amorphous SiO2 surface with an OH density of 4.1 nm⁻², (cyclopentadienyl)tris(dimethylamido)hafnium adsorbed on a full inhibitor layer of 2,2,6,6-tetramethyl-3,5-heptanedione (enol) (bound by Hthd + OH* → C11H19O2* + H2O; 1.4 per nm²), slab cell with a surface area of 1.45 nm² by optB88-vdW//r2SCAN+rVV10 (remark: not checked against measurements; one patch of a glass that a learned potential made; the reference layer relaxed to a lower form; the slab has a lower form) -> adsorption energy for molecular (undissociated) adsorption, negative if favourable -1.21 eV
clean Ru(0001) surface, MoCl5 adsorbed on a full inhibitor layer of butylphosphonic acid (bound by BuPO3H2 → PC4H10O3* + ½ H2; 5.7 per nm²), slab cell with a surface area of 1.57 nm² by optB88-vdW//r2SCAN+rVV10 (remark: not checked against measurements; the adsorbed precursor is ionized, so this holds only at about one per cell; the reference layer relaxed to a lower form) -> adsorption energy for molecular (undissociated) adsorption, negative if favourable -1.70 eV
bare W(110), tetrakis(dimethylamido)hafnium adsorbed on a full inhibitor layer of butyl(dimethylamino)dimethylsilane (bound by SiMe2(nBu)(NMe2) → SiC8H20N* + ½ H2; 2.0 per nm²), less one molecule per cell,, 1.48 nm² cell by rev-vdW-DF2//r2SCAN+rVV10 (remark: not checked against measurements) -> adsorption energy for molecular (undissociated) adsorption, negative if favourable -0.72 eV
amorphous Si3N4 with 4.3 NH2 and 4.3 NH per nm², HfCl4 adsorbed on a full inhibitor layer of pivalic acid (bound by tBuCOOH + NH2* → C5H9O2* + NH3; 3.4 per nm²), less one molecule per cell,, 1.16 nm² cell by optB88-vdW//r2SCAN+rVV10 (remark: not checked against measurements; one patch of a glass that a learned potential made; the slab has a lower form) -> adsorption energy for molecular (undissociated) adsorption, negative if favourable -1.34 eV